DFT results

crystal, case, method, remark, result
the gas-phase reaction GeF4(PH3) → GeF4 + PH3, -, ωB97M-V//PBE0-D3(BJ), not checked against measurements, bond dissociation enthalpy at 298 K 7.9 kJ/mol; Gibbs energy of reaction at 298 K and 1 bar -28 kJ/mol; Gibbs energy of reaction at 500 K and 1 bar -55 kJ/mol; Gibbs energy of reaction at 700 K and 1 bar -80 kJ/mol
gas-phase reaction Fe(dmamp)3 → Fe(dmamp)2 + dmamp, dmamp: 1-dimethylamino-2-methyl-2-propoxo, ωB97M(2)//PBE0-D3(BJ), not checked against measurements; a ground state's spin is unsure, bond dissociation enthalpy at 298 K 264.2 kJ/mol
gas-phase reaction MoCl5(PMe3) → MoCl5 + PMe3, -, r2SCAN-D4//PBE0-D3(BJ), this method missed its lab check, bond dissociation enthalpy at 298 K 133.7 kJ/mol
gas-phase reaction YEtCl2 → YCl2 + Et, -, CCSD(T)//PBE0-D3(BJ), not checked against measurements, bond dissociation enthalpy at 298 K 274.4 kJ/mol